Computed values

PBE0-D3(BJ)//ωB97X-D3(BJ) run on dissociative attachment of a free electron to an isolated PBr molecule producing P and Br⁻ (remark: not checked against measurements) finished: 0 K thermochemical threshold energy = -0.36 eV
r2SCAN+rVV10 run on a-Al₂SiO₅, reaction Si-O + HF → Si-F + H-O of one molecule with one Si-O bond, at one 1.57 Å bond picked for a low transition state, with the attacked Si bonded to 4 O, and the leaving O to 1 Si and 1 Al at an angle of 121° to the bond, before the molecule comes (remark: a learned potential made the glass) finished: partial charge of the attacked silicon from Bader analysis = 3.24 e, net atomic charge of the leaving O from Bader analysis = -1.62 e
ωB97M-V//ωB97X-D3(BJ) run on electron-impact dissociative attachment of CH₂OH gas forming HCHO and H⁻, parent molecule: hydroxymethyl radical (remark: not checked against measurements) finished: 0 K thermochemical threshold energy = 0.49 eV
r2SCAN+rVV10//rev-vdW-DF2 run on atomic fluorine adsorbed as a layer on Ni/Si-terminated NiSi(111), simulation cell of 1.16 nm² in the surface plane (remark: not checked against measurements; the surface itself rearranges; at best metastable in rev-vdW-DF2; may be far too high, as forms that rebuild the surface were set aside) finished: mean reaction energy per adsorbate for forming the adlayer from F₂(g), at 14.7 nm⁻² = -3.87 eV
DFT (PBEsol) run on Ir(111), with a quarter layer of O in fcc hollows (2×2), band of the symmetric Ir-O stretch of O bonded to three Ir (4 modes per cell), lateral cell size 1.0 nm² finished: average bond length for the stretching mode = 2.036 Å
r2SCAN+rVV10 run on non-crystalline Al₂O₃ with 7.2 surface OH groups per square nanometer, reaction O-H* + TiCl4 → O-TiCl3* + HCl, lateral cell area: 1.11 nm² (remark: this method missed its lab check on barriers; one patch of a glass that a learned potential made; other bonds change too; the slab has a lower form) finished: surface reaction barrier starting from the adsorbed state = 0.49 eV, transition-state level, with the zero of energy at the separated reactants = -1.10 eV
r2SCAN+rVV10//rev-vdW-DF2 run on the reaction OSiO* → SiO* + O* on Al-terminated θ-CuAl2(001) (remark: not checked against measurements; the surface itself rearranges) finished: reaction energy for separately adsorbed reactants and products = -0.27 eV
DD-r2SCAN run on monoclinic ZrO2 (P21/c), Ru on Zr's site, net spin 3 μB at charge +1 and 2 μB at charge 0 (remark: the host also self-traps holes; such values missed their lab check) finished: vertical emission energy for radiative hole capture at charge state 0 = 1.45 eV, E_opt (vertical), hole photoionization to the valence band from charge +1 = 3.15 eV
r2SCAN meta-GGA run on amorphous oxide with a metal composition of In:Ga:Zn = 1:2:1, O atom (bonded to 1 In, 2 Ga and 1 Zn at 1.85 to 2.24 Å) (the higher in coupling of 2 such), quenched, defect-free, sample ID 1 (remark: such values missed their lab check; a learned potential made the glass; the sign means little, as η is near 1) finished: ¹⁷O QCC (C_Q) = 2.85 MHz, electric-field-gradient (EFG) asymmetry η = 0.97
transition-state theory with Eckart tunneling on r2SCAN-D4//ωB97X-D3(BJ) run on homogeneous gas reaction MoO₂Cl₂ + H₂O → MoO(OH)₂Cl₂ (addition route) (remark: not checked against measurements; may be far slower at low pressure) finished: common logarithm of the high-pressure limiting rate coefficient in cm³ molecule⁻¹ s⁻¹ at 100 °C = -21.3, common logarithm of the high-pressure limiting rate coefficient in cm³ molecule⁻¹ s⁻¹ at 200 °C = -19.8, common logarithm of the high-pressure limiting rate coefficient in cm³ molecule⁻¹ s⁻¹ at 300 °C = -18.8, common logarithm of the high-pressure limiting rate coefficient in cm³ molecule⁻¹ s⁻¹ at 400 °C = -18.0
r2SCAN meta-GGA run on amorphous In-Ga-Zn oxide (In:Ga:Zn = 1:4:1), Ga atom (with a share of the trapped electrons; neighbours O at 1.84, 1.85 and 1.97 Å; nearest metal Ga at 2.46 Å; 1.34 Å from the defect) at an O vacancy (charge 0; the missing O was bonded to 1 In and 2 Ga; nearest metals Ga at 1.3 Å, Ga at 1.6 Å, In at 2.2 Å, In at 3.4 Å and Ga at 3.4 Å) (remark: not checked against measurements; a learned potential made the glass; with the core hole its sign may differ) finished: initial-state ΔBE(Ga 1s) vs. the Ga mean in the defect-free film = -0.03 eV, initial-state Ga 1s core-level shift (CLS) from the same atom's binding energy in the pristine structure = 0.27 eV
r2SCAN meta-GGA run on amorphous Ga₂O₃, Ga atom (neighbours O at 1.81, 1.85, 1.88 and 1.89 Å; nearest metal Ga at 3.00 Å; 2.45 Å from the defect) at an O vacancy (charge +2; the missing O was bonded to 2 Ga; nearest metals Ga at 2.4 Å, Ga at 2.7 Å, Ga at 3.0 Å, Ga at 3.3 Å and Ga at 3.5 Å) (remark: such values missed their lab check; a learned potential made the glass) finished: quadrupole interaction constant C_Q of the ⁷¹Ga nucleus = -20.9 MHz, electric-field-gradient (EFG) asymmetry η = 0.45
B3LYP-D4/C-PCM run on first intermediate in the aqueous cleavage of the W-O bond of WO2(OH)-OWO2OH (a cluster model of WO3) by NH2OH (by its O), 3 further explicit waters, etchant at 1 mol/L, a path on which the metal first binds the new group; at this point: with the bond whole and a new group other than water on the metal finished: W(central)–O(leaving) bond length = 1.966 Å
RPBE run on W self-adatom on W(110) with 25 at.% Ti in the outermost layer (remark: the same calculation in r2SCAN+rVV10 missed its lab check on metal adatoms; the added element's arrangement is assumed) finished: adatom adsorption energy E_ads (gas-phase atom as zero, negative if bound) = -6.463 eV
HSE06 ΔSCF on r2SCAN+rVV10 geometries run on surface of dried amorphous SiO₂, with exposed Si atoms under strain and 1.4 free OH per square nanometre, surface Si atom (bonded to 3 O, and to O of the adsorbate; 1.5 Å below the adsorbate-free surface's top heavy atom) beside reacted hexafluoroacetylacetone (enol) (split into C5HF6O2 (on Si) and H (on O)), at a coverage of 0.69/nm² (remark: its lab check passed, but had no case like this; one small patch, and a learned potential made the glass; the surface is metastable, as it has a lower form; other products may be lower) finished: binding energy Eb of the silicon 2p3/2 level with respect to the vacuum level of the surface without adsorbates (calibrated to one measured line) = 109.29 eV, silicon 2p3/2 core-electron binding energy shift (ΔCEBE) from the same level in the substrate = 0.44 eV
ωB97M-V//ωB97X-D3(BJ) run on electron-impact dissociative attachment of TaClBr₄ gas forming TaClBr₃ and Br⁻ (remark: not checked against measurements) finished: 0 K thermochemical threshold energy = -0.58 eV
r2SCAN+rVV10 run on Fe on Co(0001) in pseudomorphic registry (remark: this method missed its lab check on wetting) finished: layer 1 addition energy per atom, relative to the equilibrium bulk metal (negative: wets) = 0.17 eV, ΔEf (ML 2) per atom vs. unstrained bulk metal = 0.09 eV, ΔEf (ML 3) per atom vs. unstrained bulk metal = 0.10 eV, surface energy change Δγ at 1 ML, with the film metal referenced to its bulk = 0.50 J m⁻², monolayer binding energy per adatom, relative to atoms in vacuum, for the first ML (> 0 if bound) = 4.72 eV, overlayer-to-subsurface energy difference per atom, E_sub − E_surf, for the first ML capped by one substrate layer = -0.10 eV
RPBE run on a single Ru adatom on one layer of pseudomorphic Pd on Cu(111) (remark: not checked against measurements; the adatom is metastable, as it's lower once it enters or rearranges the surface; it may sink or react before it hops; the adatom is partly embedded, or the surface buckles under it; the added element's arrangement is assumed) finished: activation energy for adatom hopping along the easiest direction = 0.228 eV, exchange diffusion barrier with a surface atom = 0.627 eV
rev-vdW-DF2 run on the reaction N(CH3)3* → CH3N(CH2)CH3* + H* on Pt(111) (remark: not checked against measurements) finished: reaction energy for separately adsorbed reactants and products = -0.17 eV
HSE06 (relaxed in HSE06) run on O₂ molecule at an interstitial site in amorphous InGaZnO with an In:Ga:Zn ratio of 2:1:2, cavity-adjacent site, triplet η¹-O₂ on In when q = 0, r(In–O) = 2.57 Å, terminal O not metal-coordinated (remark: a learned potential made the glass; not checked against measurements, and a related check on crystals missed; one site in one model) finished: effective U parameter (correlation energy) = 0.46 eV
LAK with a full core hole on r2SCAN geometries run on non-crystalline InGaZnO₄ formed by cooling at 270 kelvin per picosecond, O atom (of a hydroxyl; neighbours In at 2.15 Å (which has 5 O), In at 2.18 Å (6 O), In at 2.43 Å (7 O); H at 0.978 Å; 0.98 Å from the defect) at interstitial H (charge +1; as a hydroxyl; nearest metals In at 2.6 Å, In at 2.7 Å, In at 2.8 Å, Ga at 2.8 Å and Zn at 2.9 Å) (remark: such values missed their lab check; a learned potential made the glass; includes a lasting rearrangement of the glass) finished: O K-edge NEXAFS onset shift referenced to the same atom without the defect = 2.01 eV, change in oxygen K-edge X-ray absorption centroid energy from that of the same atom without the defect = 0.81 eV
harmonic transition-state theory on optB88-vdW//rev-vdW-DF2 run on scission of SiCl₃CH₃* into SiCl₂CH₃* and Cl* on Si-terminated MnP-type RhSi(011) (cell axes ordered b < a < c) (remark: the same calculation in rev-vdW-DF2 missed its lab check on barriers) finished: decadic logarithm of the forward rate coefficient in s⁻¹ at 200 °C = 1.0, decadic logarithm of the forward rate coefficient in s⁻¹ at 300 °C = 3.1, decadic logarithm of the forward rate coefficient in s⁻¹ at 400 °C = 4.5, log10 of the reverse rate coefficient in s⁻¹ per surface site at 300 °C, for unit coverages of the reacting species = -5.7, log10 of the reactive sticking coefficient at 300 °C = -8.2
scalar-relativistic Hartree-Fock run on two-atom system of uncharged H and Si in free space, vs. Ecm, classical scattering on the repulsive part of V(r), lowest state found (remark: not checked against measurements) finished: σMT(E = 100 eV) = 0.706 Å², σMT(E = 300 eV) = 0.248 Å², σMT(E = 1000 eV) = 0.0684 Å²
r2SCAN on r2SCAN+rVV10 geometries run on gaseous tris(dimethylamino)phosphine (P(NMe2)3), P atom (bonded to 3 N), free molecule finished: ground-state QTAIM charge of P = 2.07 e, Bader charge on core-ionised P, counting the hole's positive charge = 1.58 e
r2SCAN-D4//PBE0-D3(BJ) run on gas-phase reaction SiCl4 + HF → SiFCl3 + HCl finished: reaction enthalpy change, ΔH_rxn (298 K) = -54.0 kJ mol⁻¹
RPBE on rescaled PBEsol geometries run on Co (P63/mmc), free-standing 0.79 nm thick (0001) film, 4 atomic layers, 300 K, current along [1-100] (remark: not checked against measurements; a lower magnetic state may have been missed) finished: conductance per unit width in the ballistic limit = 11.2 G₀/nm, Sharvin conductance per unit area = 1.07 ×10¹⁵ S/m², (G_bal/A)/(G_bal/A)_bulk = 1.03, fraction of bulk conductivity at the same constant scattering time = 1.27, ratio of majority-spin to total ballistic conductance = 47 %
r2SCAN-D4//ωB97X-D3(BJ) run on Cl atom elimination from GeH₂Cl₂ upon gas-phase electron capture to leave the GeH₂Cl⁻ anion (remark: not checked against measurements) finished: 0 K thermochemical threshold energy = 1.79 eV
DD-PBE0 on HSE06 geometries run on zinc-blende GaAs (F-43m), vacancy of Ga, charge -2, spin 1/2, about C3v symmetry, nucleus: Ga with 4 As at 2.44 to 2.49 Å, 5.97 Å from the atom with the most spin, mean of 3 alike (remark: sensitive to the k-mesh; the isotropic part lacks core polarization) finished: gallium-69 contact hyperfine constant = 29.1 MHz, axial hyperfine coupling constant b of ⁶⁹Ga (with A∥ = a + 2b) = 4.83 MHz
scalar-relativistic CCSD(T) run on two-atom system of uncharged N and O in free space, lowest-energy state found, zero impact parameter, as a function of c.m. collision energy (remark: not checked against measurements) finished: r_min at 1 eV = 0.885 Å, r_min at 3 eV = 0.861 Å, r_min at 10 eV = 0.801 Å, r_min at 30 eV = 0.698 Å, r_min at 100 eV = 0.552 Å, r_min at 300 eV = 0.4021 Å
B2GP-PLYP-D3(BJ)//ωB97X-D3(BJ) run on gas-phase dissociative electron attachment e⁻ + Rh(MeCp)(C2H4)2 → Rh(MeCp)(C2H4)⁻ + C2H4 (remark: not checked against measurements) finished: 0 K thermochemical threshold energy = 0.99 eV
HSE06 on r2SCAN geometries run on amorphous oxide with a metal composition of In:Ga:Zn = 1:1:4, Ga atom (bonded to 4 O; 3.32 Å from the defect) at interstitial H (charge -1; as H on metal; nearest metals Zn at 1.6 Å, Zn at 1.9 Å, Zn at 2.6 Å, Zn at 2.8 Å and Zn at 2.9 Å) (remark: such values missed their lab check; a learned potential made the glass; usually not the lowest form at this charge; includes a lasting rearrangement of the glass) finished: quadrupole interaction constant C_Q of the ⁷¹Ga nucleus = 24.4 MHz
rev-vdW-DF2 run on a parallel bilayer of MoSe2 in AbA BcB stacking, at +2% biaxial strain, sites lettered from the bottom, anions in capitals (remark: not checked against measurements; sensitive to the choice of valence shells) finished: interlayer distance between facing atomic planes = 3.112 Å